Formula & Theory & Remark & Reaction energy to form it from the gases CH$_{4}$, SiH$_{4}$ and H$_{2}$ [eV] \\
\hline
SiH$_{2}$CH$_{3}$ surface species on a Mo$_{5}$Si$_{3}$(110) slab with silicon termination & rev-vdW-DF2 & this method missed its lab check & -1.16 \\